Computed values

According to DFT (r2SCAN), Co substituting for Si at the Σ9 (221)[1-10] symmetric tilt grain boundary in fluorite CoSi2 (substituting on the most compressed Si site, one antisite atom per 1.27 nm²) (remark: not checked against measurements; a lower, rearranged form isn't counted; the antisite atom relaxes over 1 Å off that site) has an energy of the segregated solute minus that of the solute on a substitutional site in bulk CoSi2 of -0.05 eV.

At the DFT (PBEsol) level, Cu substituting for Co at the coincidence interface of Si-terminated CoSi2(111) with N-terminated WC-type TaN(0001) (1 solute per 0.86 nm², 7:12 surface unit cell match, twist angle 10.9°, TaN strain -2.2% and -2.2%) (remark: not checked against measurements; an idealized interface, with no sites tried inside the TaN; a lower structure may exist; the clean interface may be only metastable) shows an E_seg,min (from a substitutional site in bulk CoSi2, negative if bound) of -0.23 eV.

According to DFT (r2SCAN), Mn incorporated on the Si sublattice where Si-terminated CoSi2(111) meets β-Si3N4(0001) in a coincidence lattice (solute on the most compressed Si site, one per 0.49 nm², 4:1 cell match, 0° rotation, Si3N4 strain -1.2% and -1.2%) (remark: not checked against measurements; an idealized interface, with no sites tried inside the Si3N4; the solute relaxes over 1 Å off that site) has an energy of the segregated solute minus that of the solute on a substitutional site in bulk CoSi2 of 0.23 eV.

According to DFT (r2SCAN), substitution of Si by Cl at the coincidence interface formed by the Si-terminated (111) surface of CoSi2 and the (0001) surface of Ti (substituting for Si 0.3 Å from the interface plane, towards the Ti, one solute atom per 0.86 nm², matched at 7:12 surface cells, rotated by 10.9°, Ti strained by -2.2% and -2.2%) (remark: not checked against measurements; an idealized interface, with no sites tried inside the Ti; the partner has distorted; the host has moments that may be an artifact; the interface was relaxed in a higher electronic state; the solute relaxes over 1 Å off that site) has an energy of the segregated solute minus that of the solute on a substitutional site in bulk CoSi2 of -2.30 eV.

At the DFT (r2SCAN) level, P substituting for Co at the coincidence interface of Si-terminated CoSi2(111) with Ru(0001) (substituted for Co at a distance of 1.4 Å from the interface, solute areal density 1/(0.86 nm²), lattice-matched with 7:13 surface cells at a relative rotation of 5.2°, Ru lattice strained 2% and 2%) (remark: not checked against measurements; an idealized interface, with no sites tried inside the Ru) shows an energy of the segregated solute minus that of the solute on a substitutional site in bulk CoSi2 of 0.42 eV.